Compound	System	Functional	Configuration-coordinate difference ΔQ between the q = -1 and q = -2 equilibrium geometries [amu^½ Å]	Largest shift in atomic position between the relaxed -1 and -2 charge states [Å]
zinc-blende gallium monoarsenide	Na<sub>Ga</sub>, total spin moment of 1 μB in the -1 charge state and 0 μB in the -2 charge state	DD-r2SCAN	4.57	0.39